{"formula": "wurtzite AlN", "sg": "P63mc", "case": "Ga on Al's site, neutral, averaged over directions", "xc": "HSE06 (partly with r²SCAN force constants) + T-matrix and Boltzmann transport", "remark": "the same calculation in r2SCAN missed its lab check", "threshold defect concentration (lowering the lattice thermal conductivity at 300 K by 10%) [cm⁻³]": 7.2e+18, "threshold defect concentration (lowering the lattice thermal conductivity at 300 K by 50%) [cm⁻³]": 1.3e+20}
{"formula": "Si", "case": "interstitial Au (Au_i), charge state +1, free-carrier scattering neglected", "xc": "HSE06 (partly with r²SCAN force constants) + T-matrix and Boltzmann transport", "remark": "the same calculation in r2SCAN missed its lab check on dopants that give free carriers; from a small supercell, whose images affect the defect strongly; rough, as an atom is too loosely held to be harmonic", "threshold defect concentration (lowering the lattice thermal conductivity at 300 K by 10%) [cm⁻³]": 1.3e+18, "threshold defect concentration (lowering the lattice thermal conductivity at 300 K by 50%) [cm⁻³]": 3e+19}
{"formula": "α-Ga2O3", "case": "Sb substituting for Ga (SbGa), q = +2, w/o free-carrier scattering, directional avg.", "xc": "HSE06 (partly with r²SCAN force constants) + T-matrix and Boltzmann transport", "remark": "the same calculation in r2SCAN missed its lab check on dopants that give free carriers; the defect's scattering is probably a little low", "threshold defect concentration (lowering the lattice thermal conductivity at 300 K by 10%) [cm⁻³]": 1.8e+20}
{"formula": "aluminum antimonide AlSb", "case": "V_Al, charge state -3, free-carrier scattering neglected", "xc": "PBEsol (partly with r²SCAN force constants) + T-matrix and Boltzmann transport", "remark": "the same calculation in r2SCAN missed its lab check on dopants that give free carriers; the defect's scattering is probably a little low; the change in the bonds probably reaches beyond the atoms calculated; from a small supercell, whose images affect the defect strongly; a lower structure may have been missed; this charge state may not be the stable one", "threshold defect concentration (lowering the lattice thermal conductivity at 300 K by 10%) [cm⁻³]": 3e+18, "threshold defect concentration (lowering the lattice thermal conductivity at 300 K by 50%) [cm⁻³]": 4.4e+19}
{"formula": "α-BeO", "case": "C substituting for Be (CBe), q = +2, w/o free-carrier scattering, directional avg.", "xc": "HSE06 (partly with r²SCAN force constants) + T-matrix and Boltzmann transport", "remark": "the same calculation in r2SCAN missed its lab check on dopants that give free carriers; the defect's scattering is probably a little low", "threshold defect concentration (lowering the lattice thermal conductivity at 300 K by 10%) [cm⁻³]": 6.4e+18, "threshold defect concentration (lowering the lattice thermal conductivity at 300 K by 50%) [cm⁻³]": 9.5e+19}
{"formula": "zinc-blende InP", "sg": "F-43m", "case": "interstitial Li, charge +1, no free-carrier scattering", "xc": "HSE06 (partly with r²SCAN force constants) + T-matrix and Boltzmann transport", "remark": "the same calculation in r2SCAN missed its lab check on dopants that give free carriers; the defect's scattering is probably a little low", "threshold defect concentration (lowering the lattice thermal conductivity at 300 K by 10%) [cm⁻³]": 1.8e+19, "threshold defect concentration (lowering the lattice thermal conductivity at 300 K by 50%) [cm⁻³]": 2.8e+20}
{"formula": "4H-SiC", "case": "Ni substituting for Si (NiSi), 4H structure, defect on Si_h with net charge -1 and 3 unpaired electrons, carrier scattering not included, mean over crystal directions", "xc": "PBEsol (partly with r²SCAN force constants) + T-matrix and Boltzmann transport", "remark": "the same calculation in r2SCAN missed its lab check on dopants that give free carriers; the defect's scattering is probably a little low; leaves out scattering by the defect's spin or reorientation; from a small supercell, whose images affect the defect strongly", "threshold defect concentration (lowering the lattice thermal conductivity at 300 K by 10%) [cm⁻³]": 3.9e+18, "threshold defect concentration (lowering the lattice thermal conductivity at 300 K by 50%) [cm⁻³]": 8.9e+19}
{"formula": "magnesium oxide MgO", "case": "C substituting for O (CO), charge state -2, free-carrier scattering neglected", "xc": "PBEsol (partly with r²SCAN force constants) + T-matrix and Boltzmann transport", "remark": "the same calculation in r2SCAN missed its lab check on dopants that give free carriers; the defect's scattering is probably a little low", "threshold defect concentration (lowering the lattice thermal conductivity at 300 K by 10%) [cm⁻³]": 5.2e+19}
{"formula": "gallium arsenide GaAs", "case": "Ca substituting for Ga (CaGa), charge state -1, free-carrier scattering neglected", "xc": "r²SCAN + T-matrix and Boltzmann transport", "remark": "this method missed its lab check on dopants that give free carriers; the defect's scattering is probably a little low", "threshold defect concentration (lowering the lattice thermal conductivity at 300 K by 10%) [cm⁻³]": 3.4e+18, "threshold defect concentration (lowering the lattice thermal conductivity at 300 K by 50%) [cm⁻³]": 8.7e+19}
{"formula": "cassiterite (SnO2)", "case": "As substituting for Sn (AsSn), q = +1, w/o free-carrier scattering, directional avg.", "xc": "PBEsol (partly with r²SCAN force constants) + T-matrix and Boltzmann transport", "remark": "the same calculation in r2SCAN missed its lab check on dopants that give free carriers; the defect's scattering is probably a little low", "threshold defect concentration (lowering the lattice thermal conductivity at 300 K by 10%) [cm⁻³]": 6.5e+19}
{"formula": "wurtzite InN", "sg": "P63mc", "case": "O on N's site, charge +1, no free-carrier scattering, averaged over directions", "xc": "HSE06 (partly with r²SCAN force constants) + T-matrix and Boltzmann transport", "remark": "the same calculation in r2SCAN missed its lab check on dopants that give free carriers; the defect's scattering is probably a little low", "threshold defect concentration (lowering the lattice thermal conductivity at 300 K by 10%) [cm⁻³]": 4.1e+19, "threshold defect concentration (lowering the lattice thermal conductivity at 300 K by 50%) [cm⁻³]": 6.7e+20}
{"formula": "zinc indium gallium oxide ZnInGaO4", "sg": "R3m", "case": "H substituting for O (HO), ordered cell, site: O (nearest neighbors 1 Ga, 3 Zn), charge state: +1, carrier scattering excluded, directional avg.", "xc": "r²SCAN + T-matrix and Boltzmann transport", "remark": "this method missed its lab check on dopants that give free carriers; the defect's scattering is probably a little low; the real, disordered material conducts heat much less well", "threshold defect concentration (lowering the lattice thermal conductivity at 300 K by 10%) [cm⁻³]": 4.3e+19}